Formula, Case, Method, Remark, Result
bixbyite diindium trioxide, "S_{O}, total magnetic moment 0 μB for q = +6 and 1 μB for q = +5", r2SCAN, it has rearranged away from the named sites; the same atoms are lower as another defect; one charge is never the lowest (negative U); an unsure charge correction, "generalized coordinate change ΔQ, charge states +6/+5 7.76 amu^½ Å; largest shift in atomic position between the relaxed +6 and +5 charge states 0.98 Å"
Σ5 (310)[001] symmetric tilt coincidence-site-lattice boundary in CsCl-type IrAl with Cu occupying the Al site, solute coverage of one atom per 0.85 nm², RPBE, not checked against measurements, "Rice-Wang strengthening energy per solute atom (positive = strengthening, negative = embrittling), solute in its most stable site on either fracture surface 0.49 eV"
gas-phase ion-pair formation e⁻ + MoO2Cl(NEtMe) → MoO2(NEtMe)⁺ + Cl⁻ + e⁻, -, ωB97M-V//ωB97X-D3(BJ), not checked against measurements, 0 K thermochemical threshold energy 8.69 eV
an extra Ru atom in amorphous HfSiO4, Fermi level at mid-gap, DD-PBE0 on r²SCAN geometries, not checked against measurements; a learned potential made the glass, q of the most stable charge state 2 e